| compound | space group | case | method | remark | energy relative to the parallel start [meV per Cr atom] |
|---|---|---|---|---|---|
| CrPd6Zn intermetallic | P4/mmm, tetragonal | UUD spin structure | r2SCAN | doubtful | -49.20 |
| CrIr5 intermetallic | Cmmm, orthorhombic | UUD spin structure | WC | doubtful: it includes the strain energy of another functional's geometry | 64.12 |
| CrNiSi (chromium nickel silicide) | Pnma, orthorhombic | spin spiral, turn angle 90° | r2SCAN | doubtful | 41.95 |
| CrRh2Se4 (chromium rhodium selenide) | C2/m, monoclinic | spin spiral, turn angle 120° | PBEsol | doubtful | -53.66 |
| BaCrF6 | Fm-3m | spins 120° spiral | PBEsol | doubtful: the smearing may have much effect on the result | 5.187 |
| BaCuCrAs2 (barium copper chromium arsenide) | I-4m2, tetragonal | UUD spin structure | HSE06 | doubtful | 319.3 |